Simulation summary

| Compound | System | Method | IP [eV] | experiment |
|---|---|---|---|---|
| cubic gallium(III) nitride | (110) surface, 11.1 Å film | PBEsol+D3 | 5.7 | GaN (P63mc): ionisation energy = 7.5 eV (p-type; sum of electron affinity and band gap) |